Zr impurity at the Mo(110)/bcc-Ta(110) coincidence-site-lattice interface, one solute atom per 0.63 nm², matched at 9:8 surface cells, rotated by 19.5°, Ta strained by 1.1% and 1.1% | DFT (r2SCAN) (remark: this method missed its lab check; an idealized interface, with no sites tried inside the Ta; an atom of the conductor has entered the other material) | Rice-Wang change in the work of separation per solute atom (negative if embrittling) (solute on the Mo fracture surface) -1.14 eV | change in the work of separation per area (solute on the Mo fracture surface) -0.29 J/m²
cleavage of the Si–O bond by NH3 in water for the Si(OSiH3)3-OH cluster model of SiO2, 3 further explicit waters, etchant at 1 mol/L, associative path | ωB97M-V/C-PCM//B3LYP-D4 (remark: this method missed its lab check) | Gibbs energy barrier at 25 °C (largest rise from the reactants or any minimum reached first) 140.7 kJ/mol | log10 of the Eyring rate per bond in s⁻¹ (25 °C, 1 mol/L of etchant) -11.8
reaction Ru(acac)2(CO)2* → Ru(CH3C(O)CHC(CH2)O)(acac)(CO)2* + H* on Ru(10-11), acac: acetylacetonate | rev-vdW-DF2 (remark: close to its periodic image, so may depend on the cell's size) | C-H distance in the transition state (breaking bond) 1.45 Å | magnitude of the transition state's imaginary frequency (rigid slab) 798 cm-1 | net Bader charge on the adsorbate in the transition state -1.72 e | zero-point correction to the forward barrier -0.08 eV
α-cristobalite SiO2(101) surface with 4.9 single silanol groups/nm², reaction O-H* + SiHMe(OEt)2 → O-SiHMe(OEt)* + EtOH (first ligand exchange), 1.63 nm² cell | HSE06-D3(BJ)//r2SCAN+rVV10 | computed gap of the thin slab with its surface states (before the step) 7.75 eV | highest occupied level of the slab (before the step, relative to vacuum) -9.20 eV | lowest unoccupied level of the slab (before the step, relative to vacuum) -1.44 eV | computed gap of the thin slab with its surface states (at the transition state) 6.54 eV | computed gap of the thin slab with its surface states (after the step, with any gaseous product gone) 6.93 eV | highest occupied level of the slab (after the step, with any gaseous product gone, relative to vacuum) -7.85 eV
SiF3I* on Si-terminated Mo5Si3(110) | optB88-vdW//rev-vdW-DF2 (remark: the same calculation in rev-vdW-DF2 missed its lab check on binding energies) | harmonic free energy of adsorption at 10 Pa (200 °C) 0.81 eV | harmonic free energy of adsorption at 10 Pa (300 °C) 1.05 eV | harmonic free energy of adsorption at 10 Pa (400 °C) 1.29 eV
monoclinic ZrO2 (space group P21/c), Nb on Zr's site next to Si on Zr's site, charge 0, C1 symmetry, atom: the defect's Si, with 4 O as neighbours | DFT (r2SCAN) | on-site force constant (stiffest axis, with all other atoms held) 41.6 eV/Å² | on-site force constant (middle axis, with all other atoms held) 38.1 eV/Å² | on-site force constant (softest axis, with all other atoms held) 25.9 eV/Å²
amorphous form of Ga2O3, O atom (bonded to 4 Ga; 3.01 Å from the defect) at interstitial H (charge +1; as a hydroxyl; nearest metals Ga at 2.5 Å, Ga at 2.5 Å, Ga at 2.6 Å, Ga at 2.8 Å and Ga at 2.8 Å) | LAK on r2SCAN geometries (remark: such values missed their lab check; a learned potential made the glass; the sign means little, as η is near 1) | quadrupole coupling C_Q of ¹⁷O 2.30 MHz
Ti2AlC (space group #194), vacancy-assisted iron migration, on Al's site, paired with a vacancy of Al | DFT (r2SCAN) (remark: not checked against measurements; activation energies built on it missed their lab check) | migration barrier (within the (001) plane) 0.83 eV | top of the highest hop in which the guest moves (above the lowest guest-vacancy pair) 0.43 eV
monoclinic hafnium oxide (space group #14), Ti_Hf-Ba_Hf, charge -1, spin 1/2, about C1 symmetry, nucleus: Hf with 7 O at 2.01 to 2.32 Å, 2.11 Å from the atom with the most spin | PBEsol on HSE06 geometries (remark: this charge is never the stable one; the isotropic part lacks core polarization) | isotropic ¹⁷⁷Hf hyperfine coupling a -12.3 MHz | axial ¹⁷⁷Hf hyperfine coupling b (A∥ = a + 2b) -0.31 MHz
InGaZnO4 (IGZO) (space group #10), V_In-W_In, Ga and Zn ordered in rows, charge -1, spin 1/2, on the In site with 6 O at a mean 2.19 Å and the In site with 6 O at a mean 2.19 Å, about C1 symmetry, nucleus: Zn with 4 O at 1.96 to 2.03 Å, 3.58 Å from the atom with the most spin | r2SCAN on HSE06 geometries (remark: sensitive to the k-mesh) | quadrupole coupling eQVzz/h of ⁶⁷Zn 8.05 MHz | net spin on the atom (in its Voronoi cell) 0.003 electrons
Ta substituting for Al at the Σ5 (310)[001] symmetric tilt grain boundary in CsCl-type RhAl, one solute atom per 0.84 nm² | DFT (PBEsol) (remark: not checked against measurements) | Rice-Wang change in the work of separation per solute atom (negative if embrittling) (solute left where the cleavage finds it) 0.49 eV
gas-phase insertion Si(CH3)3(N(CH3)2) + SiHCl → CH3N(CH3)Si(CH3)2SiHClCH3 | CCSD(T)//ωB97X-D3(BJ) | reaction enthalpy at 298 K -186.0 kJ/mol
gas-phase dissociation Ti(CH2tBu)Cl3 → TiCl3 + CH2tBu | PBE0-D3(BJ)//ωB97X-D3(BJ) (remark: not checked against measurements) | bond dissociation energy at 0 K 2.08 eV
transition state for F penetration into the Al-terminated NiAl(100) surface, the most weakly bound atom of an adsorbed layer of 4.5 F atoms/nm² (3 per cell), with the others left on the surface, between its most stable site on the surface and that up to 2.15 Å deep | rev-vdW-DF2 (remark: the saddle leads to a state with another adatom moved) | height of F above the clean surface's top atoms -0.96 Å | distance from F to the nearest Al 1.95 Å | distance from F to the nearest Ni 2.16 Å | distance from F to the nearest other F of the layer 4.09 Å | Bader charge of F -0.99 e
gallium zinc oxide (amorphous, 1 Ga per 1 Zn), O atom (bonded to 2 Ga and 1 Zn; 2.87 Å from the defect) at interstitial H (charge -1; as H on metal; nearest metals Zn at 1.6 Å, Ga at 2.1 Å, Ga at 2.4 Å, Zn at 3.0 Å and Zn at 3.1 Å) | LAK on r2SCAN geometries (remark: such values missed their lab check; a learned potential made the glass; usually not the lowest form at this charge) | quadrupole coupling C_Q of ¹⁷O 4.24 MHz
HfH(NH)Cl* on Hf/N-terminated HfN(100) | rev-vdW-DF2 (remark: this method missed its lab check) | formation energy (against Hf(s), HCl(g), NH3(g) and H2(g)) -4.16 eV
4H-SiC(0001) slab whose top-layer Si atoms are each capped with a single H, etch step (*C)3Si• + FNO(g) → (*C)3SiF + NO(g) (the dangling bond taking F from FNO), 0.98 nm² cell | r2SCAN+rVV10 (remark: on the hexagonally stacked one of this polytype's two terraces) | change in the cell's outward dipole (after the step, with any gaseous product gone, from the surface before the step) -0.09 e Å
gaseous Si(NCO)2, name: bis(isocyanato)silicon | G0W0@ωB97X-D3(BJ)//ωB97X-D3(BJ) | binding energy of occupied level 1 (counted from the highest, with levels of like energy grouped) 9.8 eV | binding energy of occupied level 2 (counted from the highest, with levels of like energy grouped) 11.6 eV | binding energy of occupied level 3 (counted from the highest, with levels of like energy grouped) 11.9 eV | binding energy of occupied level 4 (counted from the highest, with levels of like energy grouped) 12.4 eV | binding energy of occupied level 5 (counted from the highest, with levels of like energy grouped) 13.1 eV | binding energy of occupied level 6 (counted from the highest, with levels of like energy grouped) 16.1 eV
amorphous form of In2O3, 72 In atoms, defect-free, quenched sample 6 | DFT (r2SCAN) (remark: not checked against measurements; a learned potential made the glass) | standard deviation over atoms of the initial-state In 1s shift 0.27 eV | lowest initial-state In 1s binding-energy shift (relative to their mean) -0.63 eV | highest initial-state In 1s binding-energy shift (relative to their mean) 0.60 eV
gas-phase dissociative electron attachment e⁻ + VEt4 → VEt3 + C2H5⁻ | ωB97M-V//ωB97X-D3(BJ) (remark: not checked against measurements) | thermochemical threshold energy at 0 K 2.15 eV
oxidation of the Ge–Si bond in the SiGe cluster model Ge(SiH3)(OH)2-SiH3 by H2O2 in aqueous solution, 1 further explicit water, etchant at 1 mol/L, multistep oxidation | DLPNO-CCSD(T)/CBS//B3LYP-D4 plus ωB97M-V/SMD solvation (remark: this method missed its lab check; no saddle was found, so a constrained structure stands in for it; in ωB97M-V/SMD it lies below a neighboring minimum, so is no barrier from that side) | Gibbs energy of the second transition state relative to the separated reactants (Ge-Si breaks, 25 °C) 97.1 kJ/mol
HfZrO4 (HZO) (space group #7), W_Hf-Al_Hf, polar orthorhombic phase, Hf and Zr in alternate (001) planes, charge -1, spin 1, about C1 symmetry, nucleus: Zr with 7 O at 2.02 to 2.34 Å, 3.41 Å from the atom with the most spin | DD-PBE0 on HSE06 geometries (remark: hardly checked against measurements for such a metal; the isotropic part lacks core polarization) | axial ⁹¹Zr hyperfine coupling b (A∥ = a + 2b) 0.24 MHz
TaN (tantalum nitride) (space group #225), isolated 2.92 nm thick (111) slab, 23 atomic layers, both faces Ta-terminated | DFT (r2SCAN) | relaxed interlayer spacing (layers 1 and 2 from the top) 1.185 Å | relaxed interlayer spacing (layers 2 and 3 from the top) 1.240 Å | relaxed interlayer spacing (layers 3 and 4 from the top) 1.276 Å
the gas-phase ligand exchange Ir(CH2CHCH2)(CO)3 + Al(CH3)3 → Ir(CH3)(CO)3 + Al(CH2CHCH2)(CH3)2 | ωB97M-V//ωB97X-D3(BJ) (remark: not checked against measurements) | Gibbs energy of reaction at 300 °C and 1 bar 33.1 kJ/mol | Gibbs energy of reaction at 400 °C and 1 bar 30.2 kJ/mol
clean (111) surface of copper, surface Cu atom (bonded to 9 Cu, and to P of the adsorbate; 0.3 Å above the adsorbate-free surface's top heavy atom) beside intact adsorbed P(NMe2)3, coverage 1.14 per nm² | PBEsol ΔSCF on r2SCAN+rVV10 geometries (remark: its lab check passed, but had no case like this) | core-level Cu 2p3/2 binding energy (from the Fermi level, calibrated to one measured line) 932.97 eV | core-level Cu 2p3/2 binding-energy shift (relative to the substrate's own line) 0.16 eV
Be+Zr co-substituted rocksalt GaN (cation-site fractions: 25% Be, 25% Zr), stress-free, one quasi-random Ga24Be12Zr12N48 cell | r2SCAN+rVV10 | volume per cation site 20.50 Å³
gaseous GaCl(AsH3), name: (arsine)chlorogallium | binary-encounter-Bethe (BEB) theory on G0W0 levels//ωB97X-D3(BJ) (remark: not checked against measurements) | electron-impact ionization rate coefficient (Maxwellian electrons, kT = 2 eV) 5.2e-16 m³/s | electron-impact ionization rate coefficient (Maxwellian electrons, kT = 3 eV) 3.9e-15 m³/s | electron-impact ionization rate coefficient (Maxwellian electrons, kT = 5 eV) 2.3e-14 m³/s | electron-impact ionization rate coefficient (Maxwellian electrons, kT = 10 eV) 1.1e-13 m³/s
gas-phase ion-pair formation e⁻ + V(NtBu)Br3 → VBr3⁻ + NtBu⁺ (rearranged) + e⁻ | PBE0-D3(BJ)//ωB97X-D3(BJ) (remark: not checked against measurements; the double hybrid and the other functionals disagree) | thermochemical threshold energy at 0 K 6.51 eV
short-circuited metal-insulator-metal stack (metal: Mo(110), insulator: wurtzite Al0.67Sc0.33N(0001)), 8 cation planes thick, ordered alloy with zigzag chains of the rarer cation, bcc Mo strained to fit the film, abrupt single-domain model, with W in place of the metal of the electrode's first plane at its top interface, polarized away from the top interface | LDA on r2SCAN+rVV10 geometries (remark: not checked against measurements) | shift of the top interface's electron barrier from the unmodified interface's -0.04 eV
Fe_3 on clean InP(110), lowest form found, including any reaction with the surface | r2SCAN+rVV10 (remark: this method missed its lab check; an atom lies within the surface; it reacts with the surface, and a lower structure may well be missing) | binding energy per atom against isolated adatoms (positive if bound) 0.25 eV | energy per atom relative to the bulk metal 0.93 eV | binding energy per atom against free atoms (positive if bound) 3.95 eV
Zr(NEtMe)4 adsorbed on a free monolayer of h-BN, coverage 0.74 per nm², intact | HSE06-D3//r2SCAN+rVV10 (remark: not checked against measurements) | adsorption energy (negative if bound) -0.89 eV
HCOOH(ads) → COOH(ads) + H(ads) on the Ir(100) surface | non-spin-polarized r2SCAN+rVV10//rev-vdW-DF2 (remark: the same calculation in rev-vdW-DF2 missed its lab check; these minima needn't be the lowest) | forward barrier from the local minimum just before the transition state 0.086 eV | reverse barrier from the local minimum just after the transition state 1.173 eV